Computed values

Within GGA-PBEsol, a sheet of AsSbSeTe2 is found to have a mean nearest-neighbor separation of 2.832 Å, a distance between the outermost atomic planes of 6.989 Å, an a-axis length of 4.025 Å and a ⟨dNN⟩ (As site, 6-fold coordination) of 2.805 Å.
Within PET-OMAD-S+D3(BJ) (machine-learned potential), ordered Mg0.5Zn0.5Se (space group No. 160) is found to have a C44 of 14.67 GPa.
ordered Ga0.25Al0.75N (space group No. 12) (-1% biaxial strain in the (001) plane) was studied in GGA-PBEsol, where its a-axis length equals 10.20 Å, its lattice parameter b equals 3.270 Å, its lattice parameter c equals 10.30 Å, its density equals 4.304 g cm⁻³, its mean nearest-neighbor separation equals 1.899 Å and its smallest first-neighbour distance of gallium equals 1.916 Å.
Within PBE+D3(BJ), Hf3ReS8 (space group Pmm2) is found to have a cell volume per atom of 20.1 Å^3/atom.